DFT results

HSE06 gives MgRh$_{3}$(SO$_{4}$)$_{6}$ (R3, No. 146) a computed electronic band gap of 0.6 eV.
r2SCAN predicts that Nb$_{2}$W$_{4}$Mo$_{3}$ (P$\bar{3}$m1, No. 164) has a computed electronic band gap of 0.0 eV.
r2SCAN+U+rVV10 predicts that NiF$_{4}$ (C2/m, No. 12) has a computed electronic band gap of 3.8 eV.
HSE06 gives NaBaNbSe$_{4}$ (P2$_{1}$/m, No. 11) a computed electronic band gap of 2.2 eV.
HSE06 predicts that NaGa(SeO$_{4}$)$_{2}$ (C2/m, No. 12) has a computed electronic band gap of 4.8 eV.
HSE06 predicts that Sr$_{2}$YCu$_{2}$NbO$_{8}$ (P4/mmm, No. 123) has a computed electronic band gap of 2.2 eV.
In experiments on Ce3Pt3Bi4 (I-43d), the band gap is 0.01 eV (single crystal, approximate, twice the activation energy, above about 50 K, activated resistivity). HSE06 gives Ce$_{3}$Pt$_{3}$Bi$_{4}$ (I$\bar{4}$3d, No. 220) a computed electronic band gap of 0.0 eV.
HSE06 predicts that Cs$_{2}$Cu$_{2}$P$_{6}$O$_{18}$·8H$_{2}$O (P$\bar{1}$, No. 2) has a computed electronic band gap of 4.6 eV.